With DFT (r2SCAN), we obtain for Hf on Si's site near the interface of HfO2 on Si(001) (0.4 Å into the amorphous HfO2 from interface 2, the lower (001) face of Si against HfO2, at a site bonded to 2 O + 2 Si) (remark: one site in one model; shallow levels aren't counted; includes a wider rearrangement of the stack) a stable charge state at the Si VBM of 1 e and a q at E_F = E_CBM of Si of 0.00 e.
With DFT (r2SCAN), we obtain for the Si dangling bond backed by N_2O, with added S, in the interface region of Si₄O₅N₂ on a Si(001) substrate (1.9 Å into the a-Si₄O₅N₂ from interface 1) (remark: one site in one model; shallow levels aren't counted; a lower structure may be missing) a stable charge state at the Si VBM of 0.00 e and a q at E_F = E_CBM of Si of -1 e.
With HISS, we obtain for an N vacancy with added Cl near the Si₂N₂O/Si(001) interface (0.2 angstroms inside the silicon from interface 1) (remark: one site in one model; shallow levels aren't counted) a stable charge state at the Si VBM of 2 e and a q at E_F = E_CBM of Si of 0.00 e.
Calculations on a Si vacancy near the interface of nitrided SiO2 on Si(110) (d = 2.7 Å into Si from interface 1, 4 bonded Si neighbours) with TASK (remark: one site in one model; shallow levels aren't counted; a nearby site is lower; a lower state of another sort isn't counted; the defect moves or rebonds away from this site; includes a wider rearrangement of the stack; its rebonding leaves an atom further out short of a bond) yield a stable charge state at the Si VBM of 1 e and a q at E_F = E_CBM of Si of 0.00 e.
Calculations on a complex of one nitrogen vacancy and 2 hydrogen atoms near the interface of Si₃N₄ on Si(001) (3.7 Å into the a-Si₃N₄ from interface 1) with DFT (r2SCAN) (remark: one site in one model; shallow levels aren't counted; the passivant doesn't stay bonded at the defect; the defect moves or rebonds away from this site) yield a stable charge state at the Si VBM of 1 e and a q at E_F = E_CBM of Si of -1 e.
With hybrid DFT (HSE06), we obtain for V_Si near the interface of HfO₂/SiO₂ on Si(110) (2.7 Å into the Si from interface 4, the lower (110) face of Si against SiO2, at a site bonded to 4 Si) (remark: one site in one model; shallow levels aren't counted; a nearby site is lower; a lower state of another sort isn't counted) a stable charge state at the Si VBM of 1 e and a q at E_F = E_CBM of Si of -2 e.
With hybrid DFT (HSE06), we obtain for interstitial H near the interface of ZrO2/SiO2 on Si(001) (1.6 Å into the amorphous ZrO2 from interface 3, the second interface of SiO2 with ZrO2, bonded to 1 O at charge +1, bonded to 2 Zr at charge -1) (remark: one site in one model; shallow levels aren't counted; its depth differs with its charge) a stable charge state at the Si VBM of 1 e and a q at E_F = E_CBM of Si of -1 e.